Computed values

We ran AMSET without the carriers' screening of phonons (r2SCAN's bands fitted to HSE06's, with spin-orbit coupling) on Ca2PbSnTe4 (R-3m) (temperature: 900, bands: hse06, carriers: holes, doping: 19) and found that its AMSET thermopower at 900 K for 10¹⁹ cm⁻³ hole doping is 297 uV/K, its p-type PF_max (AMSET, 900 K) is 1.6 μW/(cm K²), its (S²σ)_max for hole doping along the highest-PF axis (AMSET, T = 900 K) is 2.3 μW/(cm K²), its AMSET p-type PF_best/PF_worst at 900 K and the optimal doping for the best axis is 12.0 and its figure of merit zT at 900 K and optimal hole doping, using an assumed value of κ_l is 0.13.
We ran a model fitted to full electron-phonon transport (PBEsol, on bands fitted to HSE06's) on Cd4TeSe3 (P-43m) (carriers: electrons) and found that its maximum power factor S²σ with electrons as carriers is 7.2 μW/(cm K²).
We ran r²SCAN on Ti3GaC (Pm-3m) and found that its density is 5.25 g/cc, its energy relative to competing phases is 54 meV/atom, its E_coh is 5.61 eV atom⁻¹ and its DOS at the Fermi level is 0.56 per eV per atom.
We ran r²SCAN on LiY3Ga (Cmcm) and found that its volume per atom is 25.7 A^3/atom.
We ran r2SCAN, harmonic on SnGe (F-43m) and found that its maximum phonon wavenumber at the r2SCAN level is 236 cm^-1, its lowest cell-doubling phonon frequency (r2SCAN, negative if imaginary) is 46 cm^-1, its upper-to-lower edge frequency ratio of the lowest phonon band gap (r2SCAN, 1 if no gap) is 1.06 and its volumetric heat capacity at 298 K in the harmonic approximation (r2SCAN) is 1.364 MJ/(m³·K).
We ran GGA-PBEsol on Mg2MnPd5 (Pbam) and found that its highest spin polarisation of the phonon-limited conductivity along any direction is 7 %, its abs(mean current spin polarization), e–ph scattering only is 1 % and its phonon-limited resistivity along the most conductive direction at 300 K is 8.54 micro-ohm cm.
When spinel Sn3N4 (start: r²SCAN) is calculated with G0W0 from r2SCAN, the offset of the smallest direct gap above the band gap in G0W0 starting from r2SCAN is 0.00 eV.
When Sr4Pd5Zn3 (Pm) is calculated with r²SCAN, the volume per atom is 22.2 A^3/atom.
We ran r²SCAN on TaRuSb (F-43m) and found that its modulus of elasticity in shear is 78 GPa and its Young's modulus is 206 GPa.
When the ZrNbGa(11-20) surface (P63/mmc) is calculated with r²SCAN, the work function is 4.33 eV.
We ran strained cells' levels (r2SCAN, without spin-orbit coupling) on Sr2Ti3O8 (C2/m) and found that its hole deformation potential is 2.1 eV.
We ran r²SCAN on PbSc2Te4 (C2/m) (temperature: 300, carriers: electrons, doping: 19) and found that its n-type power factor anisotropy at 300 K (AMSET, best-axis peak over worst-axis value at the same doping) is 1.8, its peak n-type ZT at 300 K with an assumed lattice thermal conductivity is 0.24, its deformation potential Ξ of the conduction band is 2.0 eV and its ε_∞ used in AMSET is 11.7.
We ran HSE06, intrinsic part, bands filled at 300 K on Hf2N (P42/mnm) and found that its intrinsic spin Hall conductivity calculated with HSE06 is -294 ħ/e S/cm and its collinear spin Hall conductivity from HSE06 with spins parallel to the spin current is 245 ħ/e S/cm.
When In2AlSb3 (I-4m2) is calculated with r2SCAN's bands fitted to HSE06's (with spin-orbit coupling), the HSE06 band gap of the underlying bands, including spin–orbit coupling is 0.70 eV.
We ran HSE on ThTe2I2 (C2/m) and found that its calculated band-gap energy is 1.24 eV.
When Mg2NiIn8 (P4/mmm) is calculated with r²SCAN, the modulus of elasticity in shear is 12 GPa and the Young's modulus is 33 GPa.
We ran HSE on Sr4Ta2O9 (P-3c1) and found that its calculated minimum direct energy gap is 5.79 eV, its calculated energy gap including spin-orbit interaction is 5.79 eV, its density is 6.21 g/cc and its energy relative to competing phases is 34 meV/atom. Experiment gives Sr4Ta2O9 (cubic) a band gap of 4.81 eV (powder).
When romarchite (SnO) is calculated with Boltzmann equation in r2SCAN+rVV10 (remark: without scattering by electrons), the ratio of largest to smallest principal lattice thermal conductivity at 300 K from the phonon Boltzmann equation at the r²SCAN level is 3.30, the smallest principal value of the lattice thermal conductivity tensor at 300 K from the Boltzmann transport equation with r²SCAN is 3.63 W/mK and the mean phonon thermal conductivity κ_ph at 300 K calculated using r2SCAN with van der Waals corrections is 9.2 W/mK.
When the YZr3Ir2(021) surface (Pmc21) is calculated with r²SCAN, the surface energy γ is 1.70 J m-2.
We ran r²SCAN on Sc3MoO6 (Ia-3) (temperature: 300) (remark: without scattering by spins) and found that its lattice thermal conductivity along the most conductive direction at 300 K (BTE, r2SCAN) is 13.01 W/mK, its mean κ_lat at 300 K with no phonon–isotope scattering (r2SCAN phonon BTE) is 14.45 W/mK, its κ_lat along the a axis at 300 K from the phonon Boltzmann equation in r2SCAN is 13.01 W/mK, its BTE-calculated b-direction phonon thermal conductivity κ_ph at 300 K in r2SCAN is 13.01 W/mK and its lattice thermal conductivity along the c axis at 300 K (BTE, r2SCAN) is 13.01 W/mK.
We ran r²SCAN on Ag2HgGeSe4 (I-42m) (carriers: holes, per-atom: 0.05) and found that its superconducting T_c at 0.05 holes/atom (r2SCAN) is 0.2 K, its T_c (anisotropic, r2SCAN, 0.05 holes/atom) is 0.2 K, its r2SCAN electron-phonon coupling constant λ at a doping of 0.05 holes per atom is 0.388 and its ω_log (r2SCAN, 0.05 holes/atom) is 6.0 meV.
We ran r²SCAN on the CaPd8(411) surface (I4/mmm) and found that its surface energy γ is 1.45 J m-2.
We ran derived from AMSET without the carriers' screening of phonons (r2SCAN's bands fitted to HSE06's, with spin-orbit coupling), and from the phonons' Boltzmann equation (r2SCAN+rVV10) on Bi4Te5S (R-3m) (temperature: 600, bands: hse06, carriers: holes, doping: 19) and found that its ZT_max (p-type, T = 600 K, κ_ph scaled from 300 K) is 0.49.
When CsGdSiS4 (P212121) is calculated with r²SCAN, the bulk elastic modulus is 24 GPa.